Calculated properties

r²SCAN run on rubidium potassium calcium phosphide (RbKCa2P2) [P4mm, tetragonal] finished: E_f = -0.96 eV/atom
GGA-PBEsol run on LiCaBi [P63mc] finished: E_f = -0.64 eV/atom